formula  space group  system  method  result
high-temperature tetragonal NbPO5  -  +1.6% equibiaxial strain in (100), other strain components zero  DFT-PBEsol  lowest optical phonon at the zone centre (negative if imaginary) 77.41 cm⁻¹
TaV5Rh2  P-4m2  -  DFT-PBEsol  formation energy -0.31 eV/atom
cubic CaZrF6  Fm-3m  +2.4% biaxial strain in the (001) plane, other dimensions held  DFT-r2SCAN  theoretical band gap 7.51 eV
KMgTeI  No. 156  -  PET-OMAD-S (machine-learned potential)  volume 37.2 Å³/atom
TiWN  No. 74  -  DFT-HSE06  theoretical band gap 0.00 eV
marcasite IrN2  -  -  DFT-PBEsol  density 13.54 g/cm³; mean distance to the nearest neighbour 1.606 Å; lattice constant a 4.051 Å; lattice constant b 4.870 Å; lattice constant c 2.739 Å; mean distance from the Ir site to its 6 nearest neighbours 2.072 Å
Ag2RaSiS4  No. 121  -  DFT-PBEsol  static dielectric constant 10.6
MgAg6Al  No. 123  -  DFT-r2SCAN  resistivity from phonons at 300 K (in the basal plane) 6.306 μΩ cm; resistivity from phonons at 300 K (along c) 5.098 μΩ cm; electron-phonon coupling constant λ 0.291; electrons' mean free path at 300 K 18.44 nm